Simulation summary

| formula | space group | measured | method | result |
|---|---|---|---|---|
| cesium potassium iodide CsKI2 | P4/nmm | - | r2SCAN+rVV10 | crystallographic density Dx 3.51 g/cm3; energy above the convex hull of competing phases 44 meV atom⁻¹; cohesive energy 2.86 eV atom⁻¹ |
| aluminum nitride AlN | - | band gap 6.2 eV (adamantine, 300 K) | DD-r2SCANH | calculated band gap 6.65 eV |